Computed values

Formula	Space group	System	Method	Remark	Result
surface obtained by adsorbing 3.1 HBr per nm² on the bare (111) face of bixbyite-structured Y2O3	-	1.94 nm² supercell	r²SCAN+rVV10	a rebuilt layer, which a real surface needn't reach	total number of ruptured back bonds in the cell 2
HI on Cl-precovered Ru(0001) (5.9 Cl/nm²)	-	supercell area of 1.02 nm²	rev-vdW-DF2	-	q_ads (Bader) 0.19 e; work function change upon adsorption, ΔΦ -0.36 eV; upper end of the adsorbate's harmonic vibrational spectrum 1863 1/cm
bare Mo(110) surface	-	band of the rock of CH3 bonded to Mo and Si (mixed with the rock of CH3 bonded to Si; the highest in wavenumber of 3 such; one mode per cell) at the reacting site before the step Cl* + SiMe3* → SiMe3Cl (earlier: SiMe3Cl dissociates at its bond to Cl), 1.1 nm² surface cell	r²SCAN+rVV10	such values missed their lab check in r2SCAN+rVV10	harmonic vibrational wavenumber ν̃ 849 1/cm; harmonic wavenumber with deuterium substituted for hydrogen 685 1/cm
hydroxylated (101) face of α-cristobalite SiO2 with 4.9 OH nm⁻² present as single silanols	-	band of the Si-O stretch of OH bonded to Si (mixed with the motion of the slab's own bonds; the lower in wavenumber of 2 such; 2 modes per cell) at the reacting site after the step O-H* + SiMe3(NEt2) → O-SiMe2(NEt2)* + CH4, 1.6 nm² surface cell	DFT-PBEsol	the product may have lower forms	avg. bond length (stretching bonds) 1.639 angstrom
MgZnSe2	#115	N in an interstitial position, alloy with ordered site occupancies	r²SCAN+rVV10 with HSE06 band edges	a lower state may be missing; such peaks were too low in GaN	PL peak position for radiative hole capture by the -1 charge state 0.91 eV
HfZrO4	#7	substitutional Ag on the Hf site, polar orthorhombic phase, Hf and Zr in alternate (001) planes, charge -2, spin 1/2, about C1 symmetry, nucleus: Ag with 5 O at 2.10 to 2.43 Å, part of the defect and with the most spin	DFT-HSE06	transition-metal guests' couplings missed their lab check; the orbital term is left out, and may be large	smallest-magnitude principal value of the ¹⁰⁷Ag hyperfine tensor 77.6 MHz; intermediate-magnitude principal value of the ¹⁰⁷Ag hyperfine tensor 82.5 MHz; principal ¹⁰⁷Ag hyperfine coupling constant of largest magnitude 187 MHz; core-polarisation contribution to the isotropic ¹⁰⁷Ag hyperfine constant 21.4 MHz
diamond (C)	-	complex of a substitutional As dopant and a native C interstitial, ground-state configuration in each charge state	DFT-HSE06	-	lowest of the three principal elastic dipole components, charge -1, Fermi level pinned to the VBM (positive = lattice dilation) 35.9 eV; elastic dipole tensor, middle principal component, q = -1, EF at VBM, positive if the defect expands the lattice 45.9 eV; maximum principal elastic dipole, charge -1, EF − E_VBM = 0 (positive for expansion) 102.1 eV
HfO2	Pca21	Ti on Hf's site next to Zr on Hf's site, charge -1, spin 1/2, about C1 symmetry, nucleus: Ti with 7 O at 2.03 to 2.39 Å, part of the defect and with the most spin	PBEsol on HSE06 geometries	transition-metal guests' couplings missed their lab check; much of the isotropic part may be the PAW potential's error; the electron may be partly the host's own; the orbital term is left out, and may be large	isotropic HFCC of titanium-47 33.9 MHz
amorphous In-Ga-O with In:Ga = 1:5	-	O atom (bonded to 1 In and 2 Ga; to 1 In and 1 Ga without the defect; 2.52 Å from the defect) at an O vacancy holding one H (charge -1; as H on metal; the missing O was bonded to 4 Ga; nearest metals Ga at 1.4 Å, Ga at 1.8 Å, Ga at 2.3 Å, Ga at 2.5 Å and Ga at 3.3 Å)	HSE06 on r²SCAN geometries	such values missed their lab check; a learned potential made the glass; it may ionize in a larger cell; metals trap two of the electrons, and in HSE06 such forms are almost never as stable as charge +1	¹⁷O QCC (C_Q) 6.49 MHz
Ru2Al3	#139	vacancy-assisted Au migration, Ru-site species + V_Ru pair, chemical-potential range cut off by elemental precipitation or spontaneous vacancies, stability against other compounds not imposed	RPBE on r²SCAN geometries	the same calculation in r2SCAN missed its lab check; an upper bound; diffusion in real samples may be far faster	activation energy of diffusion with equilibrium vacancies, Ru-rich 5.23 eV; activation energy of diffusion with equilibrium vacancies, Al-rich 3.55 eV
dangling bond on a Ge atom back-bonded to two Ge and one Si, near the interface between SiO2 and unstrained Si0.25Ge0.75(001)	-	0.5 Å into the Si0.25Ge0.75 from interface 2, total charge 0, reaction: Ge• + HCl → Ge-Cl + H	DFT-HSE06	one path at one site in one model; the released atom ends up bonded, not free; an end point may not be fully relaxed; more than one step, with one saddle converged; the path dips below its start; the reactants have a lower arrangement; not checked against measurements	Ea,fwd 0.24 eV
V2AlC	#194	substitutional Ir on the vanadium site	DFT-r2SCAN	not checked against measurements	Ir impurity formation energy, referenced to bulk Ir and bulk V 1.42 eV